First-principles data

| formula | system | theory | remark | result |
|---|---|---|---|---|
| first intermediate in the aqueous cleavage of the Si-Si bond of SiF3-Si(SiH3)2GeH3 (a cluster model of SiGe) by F⁻ | 3 further explicit waters, etchant at 1 mol/L, associative path; at this point: adduct | ωB97M-V/SMD//B3LYP-D4 | - | Wiberg bond order between the central Si and the leaving Si 0.86; IAO charge on the central Si atom 1.73 e; IAO charge on the leaving Si -0.24 e |
| clean Mo(110) surface | surface Mo atom (bonded to H and 10 Mo; level with the adsorbate-free surface's top heavy atom; one of 2 alike) beside the adsorbed product of the step Ti(NMe2)3* → Ti(NMe2)2* + NMe2* (earlier: Ti(NMe2)4 dissociates at its bond to NMe2), coverage = 0.89/nm2 | RPBE ΔSCF on r²SCAN+rVV10 geometries | its lab check passed, but had no case like this; the product may have lower forms | Mo 3d5/2 core-level binding energy relative to E$_{F}$ (calibrated against one experimental peak) 227.58 eV; XPS chemical shift of Mo 3d5/2 from the substrate component -0.32 eV |
| Si | $\mathrm{Si_{i}}$–$\mathrm{Bi_{Si}}$ complex, net magnetization 1 μB (q = 0), 0 μB (q = -1) | HSE | it has rearranged away from the named sites | (-/0) charge transition level above the VBM 0.92 eV; (-/0) charge transition level below the CBM 0.22 eV |
| aqueous cleavage of the Si-C bond of Si(OH)F$_{2}$-CH$_{2}$SiH$_{3}$ (a cluster model of SiC or SiCO) by two HF molecules | 3 extra explicit H2O, [preassociated etchant] = 1 M, associative mechanism | DLPNO-CCSD(T)/CBS//B3LYP-D4 plus ωB97M-V/SMD solvation | this method missed its lab check | Gibbs free energy change from the separated reactants to the product complex at 25 °C -89.3 kJ/mol |